DFT results

RPBE-D3//r2SCAN+rVV10 run on Ti(OiPr)4 adsorbed on amorphous Al2O3 with 7.2 F per nm², molecular adsorption, coverage 0.45 nm⁻² (remark: not checked against measurements; one small patch, and a learned potential made the glass; the surface is metastable, as it has a lower form; a bond of the surface opens) finished: adsorption energy (negative if bound) = -2.03 eV
RPBE//rev-vdW-DF2 run on atomic I adsorbed on Rh(111) precovered with 11.9 F per nm², 1.01 nm² cell (remark: the same calculation in rev-vdW-DF2 missed its lab check on clean surfaces) finished: adsorption energy (negative if bound) = -1.39 eV, change in adsorption energy from the clean surface (positive if weaker) = 1.26 eV
optB88-vdW//rev-vdW-DF2 run on AlHCl2 adsorbed on Al/Cu-terminated η2-CuAl(001) (axes b < c < a) (remark: the same calculation in rev-vdW-DF2 missed its lab check) finished: adsorption energy (negative if bound) = -2.16 eV, formation energy (against Al(s), HCl(g) and H2(g)) = -4.07 eV
r2SCAN+rVV10 run on SiH2(NEt2)2 adsorbed on Si(100)-(2×1), with one NH2 and one H on each dimer, and every NH2 on the same side of the row, molecular adsorption, coverage 0.42 nm⁻² (remark: not checked against measurements) finished: adsorption energy (negative if bound) = -0.65 eV
optB88-vdW//rev-vdW-DF2 run on O-precovered Ir(111) (5.0 O per nm²) with adsorbed Ir(CH2CHCH2)3, 1.61 nm² surface supercell (remark: the same calculation in rev-vdW-DF2 missed its lab check on clean surfaces) finished: adsorption energy (negative if bound) = -1.46 eV, change in adsorption energy from the clean surface (positive if weaker) = -0.05 eV
rev-vdW-DF2 run on MoF5 on NH-precovered Mo(110) (10.7 NH/nm²), 1.12 nm² surface supercell (remark: this method missed its lab check on clean surfaces; the layer rearranges into a higher form than its reference, and a lower one may exist; an adsorbed state may be short-lived; it may split as it lands) finished: adsorption energy (negative if bound) = -2.58 eV, change in adsorption energy from the clean surface (positive if weaker) = 1.42 eV
r2SCAN+rVV10//rev-vdW-DF2 run on SiH2I2 adsorbed on Si-terminated tetragonal MoSi2(112) precovered with 4.0 N(CH3)2 per nm², 1.24 nm² cell (remark: the same calculation in rev-vdW-DF2 missed its lab check on clean surfaces) finished: adsorption energy (negative if bound) = -0.43 eV, change in adsorption energy from the clean surface (positive if weaker) = 0.21 eV
rev-vdW-DF2 run on adsorbed Si2Cl6 on Me-amd-precovered (1.9 nm⁻²) Ni/Si-terminated NiSi(111), 1.54 nm² cell, Me-amd: N,N'-dimethylacetamidinate (remark: this method missed its lab check on clean surfaces; the search may have missed a lower arrangement of the layer) finished: adsorption energy (negative if bound) = -0.67 eV
ωB97M-V//r2SCAN+rVV10 run on HCOOH on an initially clean (110) surface of InP, molecular adsorption, coverage 0.68 nm⁻² (remark: the same calculation in r2SCAN+rVV10 missed its lab check) finished: adsorption energy (negative if bound) = -0.94 eV
optB88-vdW//rev-vdW-DF2 run on Al(N(CH3)2)2(CH3) adsorbed on Al-terminated Al3Ti(110) precovered with 8.6 C per nm², 1.4 nm² surface supercell (remark: the same calculation in rev-vdW-DF2 missed its lab check on clean surfaces; the surface itself rearranges; the layer rearranges into a lower form than its reference; the layer has a lower arrangement that the search missed; may include a further rebuilding of the surface) finished: adsorption energy (negative if bound) = -4.63 eV, change in adsorption energy from the clean surface (positive if weaker) = -1.99 eV
ωB97M-V//r2SCAN+rVV10 run on HfCp(NMe2)3 adsorbed on hydroxylated monoclinic ZrO2(-111), with 4.5 bridging OH per nm², molecular adsorption, coverage 0.75 nm⁻² (remark: not checked against measurements; partly dissociated, with a bond stretched by over 18%; at best metastable, as a reacted form is lower in r2SCAN+rVV10; a bond of the surface opens) finished: adsorption energy (negative if bound) = -2.02 eV
r2SCAN+rVV10//rev-vdW-DF2 run on adsorbed CH3 on Ru(0001) bearing 1.3 preadsorbed 2,3-dimethylbutadiene (dmbd) molecules per nm², 1.59 nm² cell, dmbd: 2,3-dimethylbutadiene (remark: the same calculation in rev-vdW-DF2 missed its lab check on clean surfaces) finished: adsorption energy (negative if bound) = -2.30 eV
HSE06-D3//r2SCAN+rVV10 run on hexafluorobutadiene adsorbed on bare monoclinic HfO2(001), coverage 0.95 per nm², intact (remark: not checked against measurements; the surface is metastable, as it has a lower form; at best metastable, as a reacted form is lower in r2SCAN+rVV10; a bond of the surface opens) finished: adsorption energy (negative if bound) = -2.22 eV
r2SCAN+rVV10//rev-vdW-DF2 run on RhF6(ads) on (Al,Rh)-terminated RhAl(110) with C2H5(ads) already present at 4.0 nm⁻², 1.01 nm² surface supercell (remark: the same calculation in rev-vdW-DF2 missed its lab check on clean surfaces; the layer rearranges into a higher form than its reference, and a lower one may exist; an adsorbed state may be short-lived; it may split as it lands) finished: adsorption energy (negative if bound) = -7.54 eV
r2SCAN+rVV10 run on N2 on an initially clean (100) surface of MgO, molecular adsorption, coverage 0.71 nm⁻² finished: adsorption energy (negative if bound) = -0.20 eV
RPBE//rev-vdW-DF2 run on CH3NCH2(ads) on Mo3Si(110) with Si termination and a precoverage of 14.8 Si/nm², 1.35 nm² surface supercell (remark: the same calculation in rev-vdW-DF2 missed its lab check on clean surfaces; the surface itself rearranges; the layer has a lower arrangement that the search missed) finished: adsorption energy (negative if bound) = -0.95 eV, change in adsorption energy from the clean surface (positive if weaker) = -0.27 eV
RPBE//rev-vdW-DF2 run on NbF5 adsorbed on Si-terminated NbSi2(10-12) precovered with 6.5 CH3 per nm², 1.53 nm² cell (remark: the same calculation in rev-vdW-DF2 missed its lab check on clean surfaces; the surface itself rearranges; an adsorbed state may be short-lived; may include a further rebuilding of the surface) finished: adsorption energy (negative if bound) = 0.12 eV
r2SCAN+rVV10//rev-vdW-DF2 run on SiH3Cl adsorbed on Si-terminated MnP-type RhSi(011) (axes b < a < c) precovered with 8.8 Cl per nm², 1.58 nm² cell (remark: the same calculation in rev-vdW-DF2 missed its lab check on clean surfaces) finished: adsorption energy (negative if bound) = -0.31 eV
RPBE//rev-vdW-DF2 run on SiH3CH3 adsorbed on (112)-oriented, Si-terminated tetragonal WSi2 after prior adsorption of 12.9 O atoms/nm², 1.24 nm² surface supercell (remark: the same calculation in rev-vdW-DF2 missed its lab check on clean surfaces; the surface itself rearranges; may include a further rebuilding of the surface) finished: adsorption energy (negative if bound) = 0.04 eV
rev-vdW-DF2//r2SCAN+rVV10 run on HNMe2 adsorbed on β-Si3N4(0001) with 6.0 Cl and 6.0 NH per nm², coverage 0.67 per nm², intact (remark: not checked against measurements) finished: adsorption energy (negative if bound) = -0.27 eV
r2SCAN+rVV10 run on Ru(C2H5C5H4)2 on clean tungsten (110), molecular adsorption, coverage 0.88 nm⁻² (remark: this method missed its lab check; partly dissociated, with a bond stretched by over 18%) finished: adsorption energy (negative if bound) = -4.47 eV
HSE06-D3//r2SCAN+rVV10 run on GeH4 adsorbed on Ge(100)-(2×1), with one H on each dimer atom, coverage 0.78 per nm², intact (remark: not checked against measurements) finished: adsorption energy (negative if bound) = -0.32 eV
r2SCAN+rVV10 run on acetic acid adsorbed on GaAs(100)-(2×2), ending in As dimers with one H each, molecular adsorption, coverage 0.78 nm⁻² (remark: not checked against measurements) finished: adsorption energy (negative if bound) = -0.57 eV
rev-vdW-DF2 run on AlCl2F surface species on a NiAl(100) slab with aluminum termination (remark: this method missed its lab check) finished: adsorption energy (negative if bound) = -2.74 eV, formation energy (against Al(s), HCl(g), HF(g) and H2(g)) = -5.99 eV
r2SCAN+rVV10 run on trisilylamine adsorbed on GaN(0001), with OH on three in four of the top Ga atoms and H2O on the rest, molecular adsorption, coverage 0.95 nm⁻² (remark: not checked against measurements; the slab has an unscreened polarization field; the surface is metastable, as it has a lower form) finished: adsorption energy (negative if bound) = -0.49 eV
rev-vdW-DF2//r2SCAN+rVV10 run on EtSH adsorbed on AlN(10-10), with one F on each top Al and one H on each top N, molecular adsorption, coverage 1.08 nm⁻² (remark: not checked against measurements) finished: adsorption energy (negative if bound) = -0.57 eV